compound & symmetry & system & functional & remark & result \\
\hline
B2 YAl & - & (110) face, thickness t = 7.6 Å & MACE-MPA-0 (machine-learned potential) & - & specific surface energy 1.09 J/m^2 \\
vanadium aluminum carbide MAX phase & - & $\mathrm{Br_{C}}$ defect, 1 in every 8 substituted & r2SCAN & - & D(E) averaged from about 0.4 eV below to about 0.4 eV above E$_{F}$ 0.613 states/eV per atom \\
Cu$_{2}$HgSiS$_{4}$ & Pmn2$_{1}$ & $\mathrm{As_{Hg}}$ defect, 1 in every 4 substituted & OFR2 & - & total spin moment per cell 1 μ_B; highest spin magnetic moment among all atomic sites 0.310 μ_B \\
orthorhombic perovskite yttrium indium oxide & - & $\mathrm{Ga_{In}}$ defect, 1 in every 8 substituted & HSE06 & - & a 5.756 Å; lattice parameter b 8.072 Å; c-axis lattice parameter 5.441 Å; average distance from the impurity site to the 6 nearest atoms 2.034 Å; volume change per atom -1.857 % \\
dicobalt silicide & Pnma & $\mathrm{Sn_{Co}}$ defect (site 1 of 2), 1 in every 16 substituted & MS0 & - & D(E) averaged from about 0.4 eV below to about 0.4 eV above E$_{F}$ 0.433 states/eV per atom; spin polarisation of the electronic states near the Fermi level 6.84 %; total spin moment per cell 8.147 μ_B; highest spin magnetic moment among all atomic sites 1.304 μ_B \\
Ga$_{3}$Al$_{2}$P$_{4}$Sb & Cm & (010) face, thickness t = 7.9 Å & LDA & - & IP 5.40 eV \\
HfTiBi & Pnma & (100) face, thickness t = 10.9 Å & mTASK & - & workfunction 2.07 eV \\
Sr$_{2}$CaAl$_{9}$ & R$\bar{3}$m & neutral $\mathrm{V_{Al}}$ defect (site 3 of 3), supercell size: 48 atoms, reference: pure elements & TPSS & doubtful: it includes the strain energy of another functional's geometry & energy of formation 1.02 eV \\
W$_{4}$Mo$_{2}$C$_{3}$ & Cm & neutral $\mathrm{Mo_{W}}$ defect (site 3 of 3), supercell size: 27 atoms, reference: pure elements & PET-OMAD-S (machine-learned potential) & - & energy of formation -0.19 eV \\
NiAgBi$_{2}$ & P$\bar{3}$m1 & (10$\bar{1}$0) face, thickness t = 11.1 Å & r2SCAN & - & D(E) averaged from about 0.2 eV below to about 0.2 eV above E$_{F}$ 0.457 states/eV per atom \\
PtSeTe & P3m1 & $\mathrm{Fe_{Pt}}$ defect (site 2 of 4), 6.25% Fe doping & OFR2 & - & D(E) averaged from about 0.4 eV below to about 0.4 eV above E$_{F}$ 0.353 states/eV per atom; spin polarisation of the electronic states near the Fermi level -6.42 %; total spin moment per cell 0.728 μ_B; highest spin magnetic moment among all atomic sites 0.956 μ_B \\
NbMo$_{5}$ & C2/m & neutral $\mathrm{V_{Mo}}$ defect (site 3 of 3), supercell of 36 atoms, under niobium-rich conditions & HSE06 & doubtful: it includes the strain energy of another functional's geometry & energy of formation 4.22 eV \\
Ga$_{2}$Al$_{3}$InN$_{6}$ & P1 & - & evGW@r²SCAN & - & theoretical E$_{gap}$ 3.96 eV \\
Be$_{2}$Zr & P6/mmm & (10$\bar{1}$1) face, thickness t = 9.2 Å & PBEsol & doubtful: the cells may differ in a second way, such as a distortion that only some of them made, so their differences needn't come from the stated change & specific surface energy 1.89 J/m^2 \\
TaPd$_{6}$Bi & P4/mmm & - & LDA & - & D(E) averaged from about 0.4 eV below to about 0.4 eV above E$_{F}$ 0.570 states/eV per atom \\
Sn4SSe7 & Cm & sheet, 2 layers & HSE03 & doubtful & IP 6.39 eV \\
Ta3WMo2 & P4/mmm & (110) surface, 9.0 Å film & optB88-vdW & doubtful: it includes the strain energy of another functional's geometry & specific surface energy 2.99 J/m^2 \\
TaPt$_{5}$ & - & (110)-cut slab, thickness ≈ 14 Å, indexed as {311} in the underlying cubic cell, Ni substituted for the outermost Pt & PBEsol & - & average distance from each atom to its closest neighbor 2.602 Å; out-of-plane distance between the outermost atoms 12.38 Å; nearest-neighbour distance from a substitution site to the rest of the slab 2.462 Å \\
Hf$_{2}$Zn & I4/mmm & (100) face, thickness t = 6.4 Å & HSE06 & doubtful: it includes the strain energy of another functional's geometry & specific surface energy 2.11 J/m^2 \\
MgB2S4 & I4/m & - & PBEsol+D3 & - & hole effective mass (harmonic mean over directions) 0.622 m0 \\
Zr$_{2}$VS$_{4}$Te$_{2}$ & Cm & neutral antisite vanadium on the zirconium sublattice (4-fold site), 27-atom simulation cell & HSE06+D3(BJ) & - & D(E) averaged from about 0.4 eV below to about 0.4 eV above E$_{F}$ 0.200 states/eV per atom; spin polarisation of the electronic states near the Fermi level 27.22 %; total spin moment per cell 6.017 μ_B; highest spin magnetic moment among all atomic sites 1.733 μ_B \\
ordered Sn$_{0.5}$Ge$_{0.1875}$Si$_{0.3125}$ & Pm & $\mathrm{As_{Si}}$ defect (site 3 of 5), 1 in every 10 substituted & HSE06 & - & D(E) averaged from about 0.4 eV below to about 0.4 eV above E$_{F}$ 0.108 states/eV per atom \\
BaRh$_{2}$Zn$_{2}$ & I4/mmm & $\mathrm{Sr_{Ba}}$ defect, 1 in every 5 substituted & HSE06 & - & D(E) averaged from about 0.4 eV below to about 0.4 eV above E$_{F}$ 0.258 states/eV per atom \\
TlSO2F & P21/m & - & r2SCAN & - & electron band mass 1.49 m0 \\
ZrRhCuIn & F$\bar{4}$3m & - & MS-PBEl & - & D(E) averaged from about 0.2 eV below to about 0.2 eV above E$_{F}$ 0.678 states/eV per atom; average v$_{F}$ 3.747 10⁵ m/s \\
In7AsSb6 & I-4m2 & Hg substituting for In (site 2 of 4), 1 in 14 & HSE06 & doubtful: it includes the strain energy of another functional's geometry & ΔE$_{sub}$ 1.00 eV \\
Ti$_{3}$GeN$_{2}$ & P6$_{3}$/mmc & neutral $\mathrm{V_{Ti}}$ defect (6-fold site), 48-atom simulation cell & r2SCAN & - & mean radial shift ⟨Δr⟩ of the defect's first neighbours (negative if inward) 0.080 Å; maximum host-atom displacement Δr$_{max}$ 0.098 Å \\
ScZr9Al2 & P4/mmm & - & v2-sregTM & - & D(E) averaged from about 0.4 eV below to about 0.4 eV above E$_{F}$ 1.108 states/eV per atom \\
ordered InSe$_{0.75}$S$_{0.25}$ & - & nanosheet & r²SCAN+rVV10 & doubtful & IP 6.28 eV \\
HfZrTa$_{2}$Te$_{8}$ & P$\bar{3}$m1 & $\mathrm{S_{Te}}$ defect (site 1 of 4), 1 in every 24 substituted & HISS & - & D(E) averaged from about 0.4 eV below to about 0.4 eV above E$_{F}$ 0.349 states/eV per atom \\
IrNiSe$_{4}$ & C2/m & nanosheet, 1-layer & r²SCAN+rVV10 & - & cleaving energy 0.65 J/m^2 \\
MgTl$_{2}$Cl$_{4}$ & C2/m & (110) face, thickness t = 10.8 Å & PBEsol & - & specific surface energy 0.18 J/m^2 \\